DFT results

formula, symmetry, system, functional, ionization potential [eV]
RbHS (rubidium bisulfide), #160, "(11-20)-oriented surface, slab thickness = 7.7 Å", optB86b-vdW, 4.64